DFT results

ωB97X-D3(BJ) gives the reactant complex of the gas-phase reaction HfCpCl3 + HOSiH2OSiH2OH → Hf(OSiH2OSiH2OH)Cl3 + CpH (singlet; second reactant: a molecular model of a pair of neighbouring silanols; surface modeled: silica) an entropy at 298 K and 1 bar relative to the separated reactants of -233.6 J/(mol K), a Hf-O distance (additional bond between the two reactants) of 2.34 Å, a Hf-O Mayer bond order (additional bond between the two reactants) of 0.34 and a total Hirshfeld charge on the first reactant's atoms of -0.21 e.
ωB97X-D3(BJ) predicts that the product-side complex on the gas-phase silylation pathway from Rh(CH<sub>2</sub>CHCH<sub>2</sub>)(CO)<sub>2</sub> + SiH<sub>4</sub> to Rh(SiH<sub>3</sub>)(CO)<sub>2</sub> + CH<sub>3</sub>CHCH<sub>2</sub> (spin multiplicity 1) has an entropy at 298 K and 1 bar relative to the separated reactants of -112.5 J/(mol K), a C-Si distance (shorter additional bond between the two reactants) of 2.82 Å, a C-Si Mayer bond order (shorter additional bond between the two reactants) of 0.15, a C-Si distance (longer additional bond between the two reactants) of 2.87 Å, a C-Si Mayer bond order (longer additional bond between the two reactants) of 0.15 and a total Hirshfeld charge on the first reactant's atoms of 0.11 e.
ωB97X-D3(BJ) predicts that the reactant complex of the gas-phase reaction Ru(tmm)(CO)2 + HOSiH2OSiH2OH → RuH(OSiH2OSiH2OH)(tmm)(CO)2 (singlet; second reactant: a molecular model of a pair of neighbouring silanols; surface modeled: silica; tmm: trimethylenemethane) has an entropy at 298 K and 1 bar relative to the separated reactants of -198.0 J/(mol K), a Ru-Si distance (additional bond between the two reactants) of 2.43 Å, a Ru-Si Mayer bond order (additional bond between the two reactants) of 0.63, a Ru-H distance (additional bond between the two reactants) of 1.64 Å, a Ru-H Mayer bond order (additional bond between the two reactants) of 0.50 and a C-Si distance (additional bond between the two reactants) of 2.86 Å.
ωB97X-D3(BJ) gives the reactant complex of the gas-phase ligand exchange Ru(dmpd)2 + AlH3 → RuH(dmpd) + AlH2(dmpd) (singlet; dmpd: 2,4-dimethylpentadienyl) an entropy at 298 K and 1 bar relative to the separated reactants of -149.5 J/(mol K), a Ru-Al distance (additional bond between the two reactants) of 2.89 Å, a Ru-Al Mayer bond order (additional bond between the two reactants) of 0.28, a C-Al distance (additional bond between the two reactants) of 2.75 Å, a C-Al Mayer bond order (additional bond between the two reactants) of 0.14 and a total Hirshfeld charge on the first reactant's atoms of 0.39 e.
ωB97X-D3(BJ) predicts that an intermediate of the gas-phase reaction Hf(CH3O)3Cp + HOSiH2OSiH2OH → Hf(OSiH2OSiH2OH)(CH3O)3 + CpH (singlet, whose only reacting bonds are the old H-O and the new Hf-O and the new H-C; path: direct proton transfer from the second OH; second reactant: a molecular model of a pair of neighbouring silanols; surface modeled: silica) has an entropy at 298 K and 1 bar relative to the separated reactants of -207.6 J/(mol K), a Hf-O distance (additional bond between the two reactants) of 2.02 Å, a Hf-O Mayer bond order (additional bond between the two reactants) of 0.84 and a total Hirshfeld charge on the first reactant's atoms of 0.17 e.
ωB97X-D3(BJ) predicts that the reactant complex of the gas-phase abstraction Ru(dmbd)(CO)3 + NH2 → Ru(CH3C(CH2)C(CH2)CH2)(CO)3 + NH3 (doublet; dmbd: 2,3-dimethylbutadiene) has an entropy at 298 K and 1 bar relative to the separated reactants of -119.2 J/(mol K), a total Hirshfeld charge on the first reactant's atoms of -0.02 e and a net spin population on the first reactant's atoms of 0.03.
ωB97X-D3(BJ) gives the product complex of the gas-phase ligand exchange Rh(CH2CHCH2)3 + Si2H6 → RhH(CH2CHCH2)2 + CH2CHCH2SiH2SiH3 (singlet) an entropy at 298 K and 1 bar relative to the separated reactants of -172.3 J/(mol K) and a total Hirshfeld charge on the first reactant's atoms of 0.06 e.
ωB97X-D3(BJ) (ωB97X-V for some structures) predicts that the product complex for the gas-phase ligand-exchange reaction Co(CH<sub>2</sub>CHCH<sub>2</sub>)(CO)<sub>3</sub> + Zn(C<sub>2</sub>H<sub>5</sub>)<sub>2</sub> → Co(C<sub>2</sub>H<sub>5</sub>)(CO)<sub>3</sub> + Zn(CH<sub>2</sub>CHCH<sub>2</sub>)(C<sub>2</sub>H<sub>5</sub>) (spin multiplicity 1) has an entropy at 298 K and 1 bar relative to the separated reactants of -189.4 J/(mol K).
ωB97X-D3(BJ) gives the pre-reaction complex of the gas-phase reaction Si(CH<sub>3</sub>)<sub>3</sub>(OCH<sub>3</sub>) + Si(OH)(NH<sub>2</sub>)<sub>3</sub> → Si(CH<sub>3</sub>)<sub>3</sub>(OSi(NH<sub>2</sub>)<sub>3</sub>) + CH<sub>3</sub>OH (singlet; second reactant: a molecular model of a silanol on nitride; surface modeled: silicon nitride) an entropy at 298 K and 1 bar relative to the separated reactants of -171.5 J/(mol K) and a total Hirshfeld charge on the first reactant's atoms of 0.07 e.
ωB97X-D3(BJ) gives the product complex for the gas-phase ligand-exchange reaction GaF<sub>3</sub> + Al(C<sub>2</sub>H<sub>5</sub>)<sub>3</sub> → Ga(C<sub>2</sub>H<sub>5</sub>)F<sub>2</sub> + Al(C<sub>2</sub>H<sub>5</sub>)<sub>2</sub>F (spin multiplicity 1) an entropy at 298 K and 1 bar relative to the separated reactants of -169.9 J/(mol K), a F-Al distance (additional bond between the two reactants) of 1.84 Å, a F-Al Mayer bond order (additional bond between the two reactants) of 0.58 and a total Hirshfeld charge on the first reactant's atoms of -0.10 e.
ωB97X-D3(BJ) gives the prereactive complex in the gas-phase abstraction reaction of H atoms with AlH(CH<sub>3</sub>)<sub>2</sub> forming AlH(CH<sub>2</sub>)(CH<sub>3</sub>) and H<sub>2</sub> (calculated as a doublet) an entropy at 298 K and 1 bar relative to the separated reactants of -108.7 J/(mol K), a Al-H distance (additional bond between the two reactants) of 1.71 Å, a Al-H Mayer bond order (additional bond between the two reactants) of 0.62, a H-H distance (additional bond between the two reactants) of 1.32 Å, a H-H Mayer bond order (additional bond between the two reactants) of 0.21 and a total Hirshfeld charge on the first reactant's atoms of 0.04 e.
ωB97X-D3(BJ) predicts that the encounter complex for gas-phase conversion of ReF<sub>6</sub> and Al(CH<sub>3</sub>)<sub>3</sub> into Re(CH<sub>3</sub>)F<sub>5</sub> and Al(CH<sub>3</sub>)<sub>2</sub>F by ligand exchange (calculated as a doublet) has an entropy at 298 K and 1 bar relative to the separated reactants of -132.6 J/(mol K), a total Hirshfeld charge on the first reactant's atoms of 0.21 e and a net spin population on the first reactant's atoms of 1.00.